Simulation summary

| compound | space group | system | functional | remark | surface energy σ [J m-2] |
|---|---|---|---|---|---|
| BaGa2SnO6 | C2/m | (010) surface | r²SCAN | - | 0.84 |
| ZnAs2 | P41212 | (103) surface | r2SCAN+rVV10 | perhaps lowered by a distortion | 0.75 |
| tetragonal CaIr2P2 (105) surface | I4/mmm | - | r²SCAN | - | 0.67 |
| orthorhombic Cs2RbInBiAs (011) surface | Ima2 | - | r2SCAN+rVV10 | may be polar | 0.30 |
| monoclinic NaCaTi2W2Co4GeAs5 (001) surface | Pm | without spin polarization | r²SCAN | - | 0.94 |
| hexagonal BaRu3Ge2 (20-21) surface | P6/mmm | - | r²SCAN | - | 1.32 |
| triclinic TlCu3In6SiTe13 (011) surface | P1 | - | r2SCAN+rVV10 | - | 0.46 |
| orthorhombic ScPtAl (010) surface | Cmcm | - | r2SCAN+rVV10 | - | 1.86 |
| Zr6N5 | P4/mmm | (001) surface | r²SCAN | - | 1.54 |
| orthorhombic Fe3Pt (012) surface | Immm | - | r²SCAN | - | 2.25 |
| orthorhombic TlCo2Te2 (111) surface | Cmmm | - | r²SCAN | - | 0.30 |
| tetragonal Ba4NiP2 (211) surface | I-42d | without spin polarization | r²SCAN | perhaps lowered by a distortion | 0.53 |
| trigonal SiBCP (10-10) surface | P3m1 | - | r²SCAN | may be polar | 2.31 |
| rhombohedral LaSbTe3 (0001) surface | R3m | - | r2SCAN+rVV10 | - | 0.17 |
| hexagonal ordered Hf0.5Ti0.5N (10-11) surface | P63/mmc | - | r²SCAN | - | 2.17 |
| cubic Ba2OsH6 (551) surface | Fm-3m | - | r²SCAN | - | 0.61 |
| orthorhombic MgGa3GeN5 (011) surface | C2221 | - | r²SCAN | - | 1.98 |
| tetragonal Mn2Co7Ge3 (100) surface | I4/mmm | - | r²SCAN | - | 1.94 |
| rhombohedral tantalum(IV) selenide (TaSe2) | R-3m | (0001) face | r2SCAN+rVV10 | - | 0.19 |
| tetragonal ordered ZnSn0.5Si0.5N2 (110) surface | I-4 | - | r²SCAN | - | 1.96 |
| tetragonal Co4Pt (100) surface | I4/m | - | r²SCAN | - | 2.29 |
| rhombohedral K4Dy3BiSe8 (01-12) surface | R-3m | - | r²SCAN | - | 0.36 |
| monoclinic ordered ZnHf0.5Ti0.5N2 (22-1) surface | Pc | - | r²SCAN | may be polar | 1.81 |
| tetragonal CdBe5Se6 (100) surface | P-4m2 | - | r²SCAN | - | 0.47 |